Computed values

compound & symmetry & method & p-type carrier mobility at 600 K computed with AMSET [cm2/V·s] & p-type PF_max (AMSET, 600 K) [μW/(cm K²)] & Seebeck coefficient calculated with AMSET at 600 K and a hole concentration of 10¹⁹ cm⁻³ [uV/K] & peak p-type ZT at 600 K with an assumed lattice thermal conductivity & hole drift mobility along the second-best axis at T = 600 K from AMSET [cm2/V·s] & hole POP scattering rate at 600 K (undoped crystal) [per ps] \\
\hline
chalcopyrite CdGeP2 & I-42d & AMSET without the carriers' screening of phonons (r2SCAN's bands fitted to HSE06's, with spin-orbit coupling) & 88 & 31.9 & 352 & 0.80 & 77 & 39.7 \\